Calculated properties

compound	symmetry	method	result
HfRu₂Zr	P4/mmm, #123	r2SCAN	V_zz(Hf) -0.53 ×10²¹ V/m²; (V_xx − V_yy)/V_zz at the Hf site 0.00; Hf quadrupolar coupling magnitude 43.5 MHz; position of the highest-frequency peak in the hafnium NQR spectrum 9.33 MHz; V_zz(Zr) 0.33 ×10²¹ V/m²; (V_xx − V_yy)/V_zz at the Zr site 0.00
MoV₁₀	C2/m, #12	r2SCAN	V_zz(Mo) 1.75 ×10²¹ V/m²; (V_xx − V_yy)/V_zz at the Mo site 0.35; Mo quadrupolar coupling magnitude 0.932 MHz; position of the highest-frequency peak in the molybdenum NQR spectrum 0.273 MHz
KC₆HO₄Cl₂·2H₂O	P2₁/c, #14	r²SCAN+rVV10	V_zz(K) -1.63 ×10²¹ V/m²; (V_xx − V_yy)/V_zz at the K site 0.67; K quadrupolar coupling magnitude 2.37 MHz; position of the highest-frequency peak in the potassium NQR spectrum 1.27 MHz
C₁₀H₁₀Cu₂O₁₂	P2₁/c, #14	r²SCAN+rVV10	V_zz(Cu) 22.8 ×10²¹ V/m²; (V_xx − V_yy)/V_zz at the Cu site 0.47; Cu quadrupolar coupling magnitude 121 MHz; position of the highest-frequency peak in the copper NQR spectrum 63.0 MHz